Simulation summary

According to r2SCAN+rVV10, a short-circuited Pt(001)/PbTiO3(001)/Pt(001) capacitor with a tetragonal P4mm film (17 cation planes thick, ending in TiO2, fcc Pt strained to fit the film, abrupt single-domain model, with Nb in place of all the outermost cations at its top interface, polarized away from the top interface, at the interface that the polarization points away from) (remark: not checked against measurements) has a N_contacts/A for O(film)–Pt(electrode) of 13.3 per nm², a minimum distance between O in the film and Pt in the electrode of 2.25 Å, a mean interfacial bond length between film O and electrode Pt of 2.25 Å, a N_contacts/A for Nb(film)–Pt(electrode) of 26.6 per nm², a minimum distance between Nb in the film and Pt in the electrode of 3.04 Å and a mean interfacial bond length between film Nb and electrode Pt of 3.04 Å. According to r2SCAN+rVV10, a short-circuited Pt(001)/BaTiO3(001)/Pt(001) capacitor with a tetragonal P4mm film (17 cation planes thick, ending in TiO2, fcc Pt strained to fit the film, abrupt single-domain model, at the interface that the polarization points away from) (remark: not checked against measurements) has a N_contacts/A for O(film)–Pt(electrode) of 12.7 per nm², a minimum distance between O in the film and Pt in the electrode of 2.11 Å, a mean interfacial bond length between film O and electrode Pt of 2.11 Å, a N_contacts/A for Ti(film)–Pt(electrode) of 25.4 per nm², a minimum distance between Ti in the film and Pt in the electrode of 2.91 Å and a mean interfacial bond length between film Ti and electrode Pt of 2.91 Å.